According to WC, K4NaAg3O4 (I-42m) has a formation energy of -0.77 eV per atom. According to HSE06, Ti4PtCu (P4/mmm) has a formation energy of -0.43 eV per atom. At the vdW-DF level, MgSc2O (R-3m) shows a formation energy of -1.57 eV per atom. At the SG4 level, PtPd2In3 (P4/mmm) shows a formation energy of -0.50 eV per atom. According to TM, FeCo₂PtN (P4/mmm) has a formation energy of -0.12 eV per atom. According to SCAN, LaIr₂Al₂B (P4/mmm) (remark: doubtful: it includes the strain energy of another functional's geometry) has a formation energy of -0.80 eV per atom. According to PBEsol, Co₂Ni₄Pt₃ (C2/m) has a formation energy of 0.00 eV per atom. At the HSE06 level, In4NPAs2 (P-42m) shows a formation energy of -0.11 eV per atom. At the LDA level, Y4RuAg3 (P4/mmm) shows a formation energy of -0.38 eV per atom. At the LDA level, LuNiZn₄ (P6̄m2) shows a formation energy of -0.35 eV per atom. At the PBEsol+D3 level, Cd₂Hg₂SSe₂Te (Amm2) (remark: doubtful: it includes the strain energy of another functional's geometry) shows a formation energy of -0.32 eV per atom. According to r²SCAN, HfNbCN (Pmma) has a formation energy of -1.12 eV per atom.